At the r²SCAN level, a lead atom occupying an indium lattice site (next to 2 Ir) in BaIrIn₄ (space group Pmma, no. 51) (1/16 substitution) shows a D(E) averaged from about 0.4 eV below to about 0.4 eV above EF of 0.287 states/eV per atom. At the MS-PBEl level, Zr₄ZnGa (space group P4/mcc, no. 124) shows a D(E) averaged from about 0.4 eV below to about 0.4 eV above EF of 1.178 states/eV per atom. According to vdW-DF-cx, BaCoGa6 (space group P4/mmm) has a D(E) averaged from about 0.4 eV below to about 0.4 eV above EF of 0.511 states/eV per atom. According to r²SCAN, a titanium atom occupying a hafnium lattice site in HfNb₂P (space group Cmcm, no. 63) (1/6 substitution) has a D(E) averaged from about 0.4 eV below to about 0.4 eV above EF of 0.478 states/eV per atom. At the optPBE-vdW level, V substituting for Hf (site 2 of 2) in Hf2ZrTi3N6 (space group P3m1) (1 in 8) (remark: doubtful: the average over energy may be far from the value at the Fermi level itself, and can even change the other way) shows a D(E) averaged from about 0.4 eV below to about 0.4 eV above EF of 0.360 states/eV per atom. At the HSE06 level, SrTaIr₂Al (space group I-4m2, no. 119) shows a D(E) averaged from about 0.4 eV below to about 0.4 eV above EF of 0.538 states/eV per atom. At the rVV10 level, a neutral Se vacancy (site 2 of 2) in Sn4S3Se2Te3 (space group P3m1) (36-atom cell) shows a D(E) averaged from about 0.4 eV below to about 0.4 eV above EF of 0.400 states/eV per atom. At the HSE06 level, a neutral Nb vacancy in NbWCr2 (space group P4/mmm) (32-atom cell) shows a D(E) averaged from about 0.4 eV below to about 0.4 eV above EF of 0.540 states/eV per atom. At the HSE12 level, neutral hydrogen in an interstitial position in Ca₃Mg₂Ag (space group C2/m, no. 12) (supercell of 36 atoms) shows a D(E) averaged from about 0.4 eV below to about 0.4 eV above EF of 0.564 states/eV per atom. According to HSE06, an iron atom occupying a ruthenium lattice site in RuIr₂Cu₂Al₄ (space group C2, no. 5) (1/4 substitution) has a D(E) averaged from about 0.4 eV below to about 0.4 eV above EF of 0.406 states/eV per atom, a degree of spin polarisation around EF of -7.45 %, a total magnetization of the cell of 5.145 μB and a largest local spin magnetic moment μ_spin of 3.118 μB. At the PBEsol level, Zn substituting for Al (site 5 of 6) in Al6P5Sb (space group P3m1) (16.7% Zn) shows a D(E) averaged from about 0.4 eV below to about 0.4 eV above EF of 0.214 states/eV per atom. At the r²SCAN level, a zinc atom occupying an indium lattice site in InGa₂BAs₄ (space group R3m, no. 160) (1/4 substitution) shows a D(E) averaged from about 0.4 eV below to about 0.4 eV above EF of 0.100 states/eV per atom. At the PBEsol level, a potassium atom occupying a barium lattice site in BaAl₄ (space group I4/mmm, no. 139) (K doping level: 11.1%) shows a D(E) averaged from about 0.4 eV below to about 0.4 eV above EF of 0.277 states/eV per atom. According to HSE06, Au substituting for Pd (site 1 of 3) in Ca6Pd5 (space group C2/m) (1 in 15) has a D(E) averaged from about 0.4 eV below to about 0.4 eV above EF of 0.335 states/eV per atom. According to AM05, HfAg₃S₄ (space group P-43m, no. 215) has a D(E) averaged from about 0.4 eV below to about 0.4 eV above EF of 0.690 states/eV per atom. According to TM, a neutral germanium vacancy defect (site 6 of 6) in Sn₃Ge₇Si₂ (space group C2, no. 5) (supercell of 36 atoms) has a D(E) averaged from about 0.4 eV below to about 0.4 eV above EF of 0.199 states/eV per atom.